Relaxed structures from a DFT study of interstitial Cu at the Ga core of the perfect 60° dislocation in GaAs (F-43m)

They can include metastable forms and reference structures, such as a clean host or a free molecule. Learned potentials proposed many of the starting structures, and made any amorphous part.

The defect in the perfect supercell (As288CuGa288, net moment 1 μB), relaxed in r2SCAN:
577
Lattice="20.8284 -19.6372 0 20.8284 19.6372 0 0 0 16.0337" pbc="T T T"
As 20.83 -17.18 0.002
Ga 23.144 -16.364 0.002
As 16.203 -13.905 0.002
As 23.142 -13.909 0.002
Ga 18.517 -13.088 0.002
Ga 25.455 -13.093 0.003
As 11.574 -10.633 0.002
As 18.515 -10.634 0.002
As 25.443 -10.638 0.006
Ga 13.888 -9.815 0.002
Ga 20.828 -9.816 0.002
Ga 27.746 -9.812 0.025
As 13.889 -7.362 0.002
As 20.831 -7.361 0.002
As 27.769 -7.36 0.004
Ga 9.261 -6.543 0.002
Ga 16.203 -6.544 0.002
Ga 23.145 -6.543 0.001
Ga 30.083 -6.539 0.006
As 9.261 -4.089 0.002
As 16.204 -4.09 0.002
As 23.146 -4.088 0.002
As 30.086 -4.084 0.003
As 37.035 -4.087 0
Ga 4.634 -3.271 0.002
Ga 11.575 -3.272 0.002
Ga 18.518 -3.272 0.003
Ga 25.459 -3.269 0.003
Ga 32.389 -3.245 0.026
As 4.633 -0.817 0.002
As 11.575 -0.818 0.002
As 18.518 -0.818 0.004
As 25.46 -0.815 0.003
As 32.4 -0.798 0.006
As 39.347 -0.814 0.002
Ga 0.005 0.003 0.002
Ga 6.947 0 0.002
Ga 13.89 -0.002 0.002
Ga 20.832 0.001 0.003
Ga 27.774 0.004 0.002
Ga 34.719 0.009 0.003
As 6.945 2.454 0.002
As 13.891 2.453 0.002
As 20.833 2.456 0.004
As 27.774 2.458 0.003
As 34.717 2.462 0.003
Ga 9.26 3.269 0.001
Ga 16.207 3.264 0.011
Ga 23.146 3.275 0.004
Ga 30.087 3.28 0.003
Ga 37.032 3.279 0.002
As 9.261 5.725 0
As 16.211 5.717 0.014
As 23.147 5.73 0.004
As 30.088 5.733 0.003
Ga 18.523 6.544 0.007
Ga 25.461 6.549 0.003
Ga 32.402 6.55 0.002
As 11.572 8.984 0.008
As 18.532 9 0.014
As 25.462 9.003 0.004
Ga 20.843 9.821 0.011
Ga 27.775 9.822 0.003
As 13.906 12.286 0.009
As 20.837 12.275 0.002
As 27.776 12.276 0.002
Ga 23.15 13.095 0.002
As 23.148 15.549 0.002
Ga 18.523 16.369 0
Ga 13.981 9.756 0.078
Ga 19.674 -16.362 2.006
As 19.672 -13.908 2.006
As 26.617 -13.908 2.005
Ga 15.045 -13.087 2.006
Ga 21.986 -13.09 2.007
As 15.044 -10.633 2.006
As 21.981 -10.635 2.008
As 28.927 -10.635 2.009
Ga 10.417 -9.815 2.006
Ga 17.358 -9.816 2.006
Ga 24.292 -9.816 2.011
Ga 31.241 -9.815 2.011
As 10.418 -7.361 2.006
As 17.36 -7.362 2.005
As 24.299 -7.362 2.006
As 31.246 -7.361 2.003
Ga 12.732 -6.544 2.006
Ga 19.674 -6.543 2.006
Ga 26.612 -6.542 2.009
Ga 33.557 -6.539 2.012
As 5.791 -4.088 2.006
As 12.732 -4.09 2.006
As 19.674 -4.089 2.007
As 26.616 -4.088 2.007
As 33.56 -4.084 2.009
Ga 8.105 -3.271 2.006
Ga 15.047 -3.272 2.006
Ga 21.988 -3.27 2.006
Ga 28.929 -3.266 2.008
Ga 35.876 -3.27 2.006
As 1.161 -0.816 2.006
As 8.104 -0.817 2.006
As 15.048 -0.819 2.006
As 21.989 -0.816 2.007
As 28.93 -0.812 2.007
As 35.875 -0.815 2.005
Ga 3.476 0.002 2.006
Ga 10.418 0 2.006
Ga 17.363 -0.003 2.01
Ga 24.302 0.003 2.007
Ga 31.242 0.013 2.011
Ga 38.19 0.004 2.006
As 17.365 2.45 2.014
As 3.474 2.457 2.006
As 10.418 2.455 2.006
As 24.303 2.457 2.008
As 31.244 2.466 2.008
As 38.188 2.458 2.006
Ga 5.789 3.273 2.006
Ga 12.735 3.268 2.006
Ga 19.677 3.272 2.01
Ga 26.617 3.277 2.007
Ga 33.559 3.279 2.007
As 12.735 5.724 2.005
As 19.679 5.727 2.011
As 26.617 5.731 2.007
As 33.56 5.733 2.006
Ga 8.104 6.546 2.006
Ga 15.055 6.519 2.023
Ga 21.993 6.547 2.01
Ga 28.931 6.551 2.006
As 21.997 9.001 2.014
As 28.931 9.005 2.007
Ga 17.39 9.822 2.022
Ga 24.309 9.821 2.011
As 17.366 12.275 2.005
As 24.306 12.276 2.007
Ga 19.682 13.094 2.007
Ga 26.62 13.095 2.006
As 19.677 15.549 2.006
Ga 21.991 16.367 2.006
As 15.083 8.976 2.087
As 20.831 -17.18 4.01
Ga 23.145 -16.362 4.01
As 16.201 -13.907 4.01
As 23.145 -13.908 4.009
Ga 18.515 -13.089 4.01
Ga 25.459 -13.089 4.009
As 11.574 -10.633 4.01
As 18.512 -10.635 4.01
As 25.456 -10.635 4.011
Ga 13.888 -9.815 4.01
Ga 20.824 -9.816 4.011
Ga 27.769 -9.816 4.013
As 13.889 -7.361 4.01
As 20.829 -7.362 4.01
As 27.773 -7.362 4.009
Ga 9.262 -6.543 4.01
Ga 16.203 -6.544 4.01
Ga 23.142 -6.543 4.01
Ga 30.086 -6.541 4.009
As 9.262 -4.089 4.011
As 16.204 -4.09 4.01
As 23.144 -4.089 4.01
As 30.088 -4.087 4.009
As 37.033 -4.088 4.01
Ga 4.633 -3.27 4.01
Ga 11.576 -3.272 4.011
Ga 18.518 -3.272 4.012
Ga 25.457 -3.269 4.011
Ga 32.401 -3.265 4.013
As 4.633 -0.816 4.01
As 11.576 -0.817 4.011
As 18.519 -0.819 4.014
As 25.459 -0.815 4.011
As 32.401 -0.811 4.011
As 39.346 -0.815 4.01
Ga 0.004 0.002 4.01
Ga 6.947 0.002 4.01
Ga 13.891 -0.001 4.011
Ga 20.832 0.001 4.012
Ga 27.772 0.005 4.011
Ga 34.717 0.004 4.01
As 6.946 2.456 4.01
As 13.891 2.453 4.011
As 20.834 2.456 4.014
As 27.774 2.46 4.011
As 34.716 2.458 4.01
Ga 9.261 3.273 4.01
Ga 16.208 3.265 4.019
Ga 23.147 3.275 4.014
Ga 30.086 3.283 4.011
Ga 37.03 3.276 4.01
As 9.26 5.729 4.01
As 16.211 5.719 4.027
As 23.148 5.729 4.015
As 30.088 5.735 4.011
Ga 11.575 6.545 4.009
Ga 18.523 6.544 4.016
Ga 25.462 6.549 4.013
Ga 32.402 6.551 4.01
As 11.574 9.001 4.011
As 18.53 9 4.026
As 25.464 9.003 4.015
Ga 20.842 9.821 4.019
Ga 27.777 9.823 4.012
As 13.891 12.277 4.012
As 20.837 12.276 4.012
As 27.777 12.277 4.01
Ga 16.206 13.095 4.009
Ga 23.15 13.095 4.011
As 23.148 15.549 4.011
Ga 18.519 16.368 4.01
Ga 13.883 9.825 4.056
Ga 19.673 -16.362 6.014
As 19.673 -13.908 6.013
As 26.616 -13.908 6.013
Ga 15.045 -13.088 6.014
Ga 21.986 -13.089 6.013
As 15.044 -10.634 6.014
As 21.982 -10.635 6.013
As 28.929 -10.634 6.015
Ga 10.419 -9.815 6.015
Ga 17.356 -9.816 6.014
Ga 24.295 -9.816 6.012
As 10.419 -7.361 6.015
As 17.359 -7.362 6.014
As 24.301 -7.361 6.013
As 31.247 -7.362 6.009
Ga 12.733 -6.543 6.014
Ga 19.673 -6.544 6.015
Ga 26.614 -6.542 6.013
Ga 33.559 -6.541 6.013
As 5.79 -4.088 6.014
As 12.733 -4.089 6.015
As 19.675 -4.091 6.016
As 26.615 -4.088 6.013
As 33.559 -4.086 6.015
Ga 8.104 -3.271 6.015
Ga 15.048 -3.273 6.014
Ga 21.988 -3.271 6.015
Ga 28.929 -3.268 6.013
Ga 35.873 -3.269 6.014
As 1.161 -0.816 6.014
As 8.104 -0.816 6.014
As 15.048 -0.819 6.014
As 21.99 -0.817 6.016
As 28.93 -0.814 6.013
As 35.874 -0.814 6.013
Ga 3.475 0.002 6.014
Ga 10.418 0.001 6.014
Ga 17.362 0 6.019
Ga 24.303 0.003 6.016
Ga 31.242 0.01 6.013
Ga 38.189 0.004 6.014
As 3.474 2.457 6.014
As 10.418 2.456 6.015
As 17.362 2.454 6.025
As 24.305 2.457 6.017
As 31.244 2.463 6.013
As 38.188 2.458 6.014
Ga 5.789 3.274 6.014
Ga 12.733 3.272 6.014
Ga 19.676 3.274 6.019
Ga 26.618 3.277 6.016
Ga 33.559 3.278 6.014
As 12.734 5.727 6.011
As 19.677 5.728 6.022
As 26.619 5.731 6.016
As 33.559 5.732 6.014
Ga 8.102 6.548 6.014
Ga 15.048 6.546 6.025
Ga 21.991 6.548 6.019
Ga 28.931 6.552 6.015
As 15.048 9.001 6.047
As 21.992 9.002 6.024
As 28.934 9.006 6.016
Ga 10.416 9.821 6.012
Ga 17.363 9.82 6.025
Ga 24.306 9.821 6.019
As 17.364 12.275 6.012
As 24.307 12.276 6.015
Ga 19.678 13.095 6.014
Ga 26.62 13.095 6.014
As 19.676 15.549 6.014
Ga 21.99 16.367 6.015
As 20.83 -17.18 8.018
Ga 23.144 -16.363 8.018
As 16.202 -13.906 8.018
As 23.143 -13.909 8.017
Ga 18.516 -13.088 8.018
Ga 25.456 -13.09 8.016
As 11.575 -10.633 8.019
As 18.513 -10.634 8.017
As 25.45 -10.636 8.014
Ga 13.888 -9.815 8.019
Ga 20.826 -9.816 8.017
Ga 27.761 -9.816 8.014
As 13.889 -7.362 8.019
As 20.83 -7.362 8.018
As 27.772 -7.361 8.016
Ga 9.262 -6.543 8.019
Ga 16.203 -6.544 8.019
Ga 23.144 -6.543 8.017
Ga 30.086 -6.541 8.009
As 9.261 -4.089 8.018
As 16.204 -4.091 8.019
As 23.146 -4.089 8.019
As 30.088 -4.087 8.016
As 37.033 -4.087 8.017
Ga 4.633 -3.271 8.019
Ga 11.576 -3.271 8.019
Ga 18.518 -3.274 8.02
Ga 25.459 -3.269 8.018
Ga 32.398 -3.258 8.014
As 4.633 -0.816 8.018
As 11.576 -0.817 8.018
As 18.52 -0.82 8.021
As 25.46 -0.816 8.019
As 32.401 -0.806 8.015
As 39.346 -0.815 8.018
Ga 0.004 0.002 8.018
Ga 6.947 0.001 8.018
Ga 13.891 -0.001 8.017
Ga 20.833 0.001 8.02
Ga 27.773 0.005 8.018
Ga 34.717 0.007 8.016
As 6.946 2.456 8.018
As 13.891 2.453 8.017
As 20.834 2.455 8.021
As 27.774 2.459 8.019
As 34.717 2.461 8.018
Ga 9.26 3.273 8.019
Ga 16.202 3.279 8.027
Ga 23.148 3.274 8.021
Ga 30.087 3.282 8.017
Ga 37.031 3.278 8.018
As 9.26 5.728 8.017
As 16.2 5.736 8.034
As 23.149 5.729 8.021
As 30.088 5.734 8.019
Ga 11.574 6.544 8.015
Ga 18.516 6.549 8.024
Ga 25.462 6.549 8.02
Ga 32.403 6.55 8.018
As 11.579 8.999 8.008
As 18.511 9.004 8.034
As 25.465 9.003 8.021
Ga 20.828 9.821 8.027
Ga 27.777 9.823 8.02
As 13.894 12.273 8.008
As 20.837 12.276 8.017
As 27.777 12.277 8.019
Ga 16.207 13.096 8.015
Ga 23.15 13.094 8.018
As 23.148 15.548 8.019
Ga 18.519 16.368 8.019
Ga 13.894 9.817 8.057
Ga 19.674 -16.361 10.022
As 19.673 -13.907 10.022
As 26.613 -13.91 10.02
Ga 15.046 -13.087 10.022
Ga 21.986 -13.089 10.021
As 15.045 -10.633 10.023
As 21.981 -10.635 10.02
As 28.917 -10.637 10.015
Ga 10.418 -9.815 10.024
Ga 17.358 -9.816 10.022
Ga 24.292 -9.816 10.017
As 10.418 -7.361 10.023
As 17.36 -7.362 10.023
As 24.3 -7.362 10.021
As 31.255 -7.368 10.003
Ga 12.732 -6.544 10.023
Ga 19.674 -6.544 10.023
Ga 26.614 -6.543 10.019
Ga 33.565 -6.525 9.996
As 5.79 -4.089 10.023
As 12.732 -4.09 10.023
As 19.675 -4.09 10.024
As 26.617 -4.088 10.022
As 33.558 -4.073 10.015
Ga 8.104 -3.271 10.023
Ga 15.047 -3.273 10.023
Ga 21.988 -3.271 10.023
Ga 28.93 -3.266 10.018
Ga 35.876 -3.264 10.02
As 1.161 -0.815 10.022
As 8.104 -0.818 10.023
As 15.048 -0.819 10.022
As 21.989 -0.817 10.024
As 28.931 -0.812 10.021
As 35.875 -0.811 10.02
Ga 3.475 0.001 10.022
Ga 10.418 0 10.023
Ga 17.362 -0.002 10.023
Ga 24.303 0.003 10.024
Ga 31.242 0.014 10.017
Ga 38.19 0.006 10.021
As 3.473 2.456 10.021
As 10.417 2.455 10.024
As 17.364 2.452 10.025
As 24.304 2.457 10.025
As 31.244 2.466 10.021
As 38.188 2.46 10.022
Ga 5.787 3.272 10.021
Ga 12.734 3.268 10.02
Ga 19.677 3.273 10.025
Ga 26.617 3.276 10.024
Ga 33.56 3.279 10.021
As 12.738 5.72 10.013
As 19.678 5.728 10.024
As 26.618 5.731 10.024
As 33.56 5.733 10.023
Ga 8.098 6.544 10.019
Ga 21.991 6.547 10.025
Ga 15.043 6.571 10.036
Ga 28.931 6.551 10.024
As 21.995 9.001 10.024
As 28.932 9.005 10.024
Ga 10.402 9.811 9.995
Ga 17.338 9.817 10.036
Ga 24.308 9.821 10.023
As 17.372 12.273 10.013
As 24.307 12.275 10.022
Ga 19.682 13.094 10.02
Ga 26.62 13.094 10.023
As 19.676 15.55 10.023
Ga 21.99 16.367 10.022
As 15.01 9.029 10.099
As 20.832 -17.177 12.027
Ga 23.146 -16.362 12.026
As 16.203 -13.905 12.027
As 23.143 -13.908 12.026
Ga 18.517 -13.088 12.026
Ga 25.456 -13.092 12.023
As 11.575 -10.633 12.028
As 18.515 -10.634 12.027
As 25.444 -10.637 12.021
Ga 13.888 -9.815 12.027
Ga 20.828 -9.816 12.026
Ga 27.749 -9.814 12.008
As 13.889 -7.361 12.027
As 20.831 -7.362 12.027
As 27.773 -7.361 12.023
Ga 9.261 -6.543 12.027
Ga 16.203 -6.544 12.027
Ga 23.144 -6.543 12.026
Ga 30.088 -6.542 11.989
As 9.261 -4.089 12.027
As 16.204 -4.09 12.027
As 23.146 -4.089 12.027
As 30.089 -4.086 12.023
As 37.04 -4.074 12.025
Ga 4.632 -3.272 12.027
Ga 11.575 -3.272 12.027
Ga 18.518 -3.272 12.028
Ga 25.459 -3.27 12.026
Ga 32.393 -3.245 12.008
As 4.63 -0.819 12.027
As 11.576 -0.818 12.027
As 18.518 -0.818 12.029
As 25.46 -0.816 12.028
As 32.4 -0.798 12.022
As 39.35 -0.808 12.026
Ga 0.007 0.006 12.027
Ga 6.944 -0.003 12.027
Ga 13.89 -0.003 12.026
Ga 20.832 0.002 12.028
Ga 27.773 0.004 12.026
Ga 34.719 0.009 12.024
As 6.94 2.45 12.026
As 13.892 2.451 12.024
As 20.833 2.456 12.03
As 27.774 2.459 12.028
As 34.717 2.462 12.026
Ga 9.253 3.264 12.028
Ga 16.206 3.267 12.027
Ga 23.147 3.275 12.03
Ga 30.087 3.28 12.027
Ga 37.032 3.279 12.026
As 9.249 5.717 12.025
As 16.211 5.719 12.021
As 23.147 5.729 12.03
As 30.088 5.733 12.028
Ga 11.566 6.519 12.008
Ga 18.523 6.544 12.028
Ga 25.461 6.549 12.029
Ga 32.403 6.55 12.027
As 11.534 8.973 12.004
As 18.529 8.999 12.021
As 25.462 9.003 12.029
Ga 20.839 9.82 12.026
Ga 27.776 9.822 12.028
As 13.903 12.324 12.006
As 20.838 12.274 12.024
As 27.776 12.276 12.027
Ga 16.227 13.112 12.008
Ga 23.15 13.093 12.026
As 23.147 15.547 12.026
Ga 18.525 16.377 12.028
Ga 13.822 9.868 12.148
Ga 19.677 -16.358 14.031
As 19.674 -13.905 14.031
As 26.604 -13.919 14.03
Ga 15.045 -13.087 14.031
Ga 21.988 -13.088 14.031
As 28.849 -10.661 14.036
As 15.045 -10.633 14.031
As 21.984 -10.634 14.031
Ga 31.14 -9.881 13.987
Ga 10.418 -9.815 14.032
Ga 17.359 -9.816 14.031
Ga 24.296 -9.815 14.03
As 10.418 -7.361 14.031
As 17.36 -7.362 14.031
As 24.303 -7.361 14.03
As 31.232 -7.351 14.021
Ga 12.732 -6.543 14.031
Ga 19.674 -6.544 14.031
Ga 26.617 -6.542 14.03
Ga 33.586 -6.42 13.988
As 5.79 -4.089 14.031
As 12.732 -4.089 14.031
As 19.675 -4.09 14.032
As 26.617 -4.088 14.031
As 33.557 -4 14.036
Ga 8.104 -3.272 14.031
Ga 15.047 -3.272 14.031
Ga 21.989 -3.271 14.032
Ga 28.93 -3.269 14.03
Ga 35.897 -3.246 14.031
As 1.16 -0.817 14.031
As 8.103 -0.818 14.031
As 15.047 -0.818 14.031
As 21.989 -0.816 14.032
As 28.931 -0.815 14.03
As 35.881 -0.798 14.031
Ga 3.474 -0.001 14.031
Ga 10.418 -0.001 14.031
Ga 17.361 0 14.033
Ga 24.303 0.003 14.032
Ga 31.243 0.01 14.031
Ga 38.196 0.013 14.031
As 3.47 2.452 14.031
As 10.418 2.453 14.03
As 17.361 2.454 14.035
As 24.304 2.457 14.033
As 31.244 2.463 14.031
As 38.191 2.465 14.031
Ga 5.783 3.265 14.031
Ga 12.735 3.265 14.028
Ga 19.675 3.273 14.034
Ga 26.617 3.277 14.032
Ga 33.56 3.278 14.031
As 12.743 5.72 14.013
As 19.677 5.728 14.034
As 26.618 5.731 14.033
As 33.56 5.732 14.031
Ga 8.089 6.519 14.031
Ga 15.067 6.519 14.033
Ga 21.991 6.548 14.034
Ga 28.931 6.55 14.032
As 21.991 9.003 14.035
As 28.932 9.004 14.032
Ga 17.394 9.81 14.033
Ga 24.305 9.821 14.033
As 17.373 12.268 14.013
As 24.305 12.275 14.031
Ga 19.685 13.094 14.028
Ga 26.619 13.094 14.031
As 19.677 15.549 14.03
Ga 21.991 16.366 14.031
As 15.087 8.973 14.06
Cu 12.481 10.819 14.47
Ga 11.586 6.515 16.018
Ga 16.238 13.095 16.017
